First-principles data

When demicheleite-(Br) (BiSBr) (Pnma) (on the r2SCAN+rVV10 structure) is calculated with r2SCAN+rVV10 with independent particles and HSE06's gap, where absorption reaches 1 per μm (remark: by direct transitions alone, 0.16 eV above the indirect gap), the calculated optical bandgap (Eg^opt) is 2.83 eV. When BiSBr (Pnma) is measured, the optical gap is 1.96 eV (optical absorption).